Simulation summary

antipolar orthorhombic (Pbca) Hf0.5Zr0.5O2 with Pr on 6.25% of the cation sites and compensating vacancies on 1.56% of the O sites, stress-free, one quasi-random Hf15Zr15Pr2O63 cell by r2SCAN+rVV10 => average AIM (Bader) charge of Pr 2.21 e, average AIM (Bader) charge of Hf 2.73 e, average AIM (Bader) charge of Zr 2.68 e, average AIM (Bader) charge of O -1.36 e